{"compound": "methylated amorphous SiO2 (a model of SiOCH), with 2.8 Si-CH3 and 1.4 OH per nm²", "system": "reaction O-H* + SiH2I2 → O-SiH2I* + HI at a full inhibitor layer of (dimethylamino)trimethylsilane (bound by SiMe3(NMe2) + H* → SiC3H9* + C2H7N; 0.7 per nm²), 1.45 nm² cell, gas at 10 Pa", "method": "transition-state theory on HSE06-D3(BJ)//r2SCAN+rVV10", "remark": "not checked against measurements; one patch of a glass that a learned potential made; the slab may have a lower form; with estimated vibrations", "log10(r_net / s⁻¹) per site at 250 °C, competing reactions neglected": -8.3, "log10(r_net / s⁻¹) per site at 400 °C, competing reactions neglected": -6.6, "log10(r_net / s⁻¹) per site at 550 °C, competing reactions neglected": -5.6}
{"compound": "a-Si3N4 slab terminated by NH2 (4.3 nm⁻²) and NH (4.3 nm⁻²)", "system": "reaction [C2H3O2]* + Ru(dmbd)(CO)3 → [C2H3O2]Ru(dmbd)(CO)2* + CO (Ru(dmbd)(CO)3 = tricarbonyl(2,3-dimethylbutadiene)ruthenium) at a full inhibitor layer of acetic acid (bound by AcOH + NH2* → C2H3O2* + NH3; 4.3 per nm²), cell footprint 1.16 nm², gas pressure set to 10 Pa", "method": "transition-state theory on rev-vdW-DF2//r2SCAN+rVV10", "remark": "not checked against measurements; a spectator ligand has slipped on or left its metal; from a constrained structure, not a true saddle; its edge-sharing tetrahedra may be unusually reactive; one patch of a glass that a learned potential made; the slab has a lower form; the true top may be higher; with estimated vibrations", "log10(r_net / s⁻¹) per site at 150 °C, competing reactions neglected": -21.5, "log10(r_net / s⁻¹) per site at 250 °C, competing reactions neglected": -18.1, "log10(r_net / s⁻¹) per site at 350 °C, competing reactions neglected": -15.7}